{"formula": "NbWSe4", "sg": "Pm", "xc": "LDA", "density of states within about 0.2 eV of the Fermi level [states/eV per atom]": 0.504}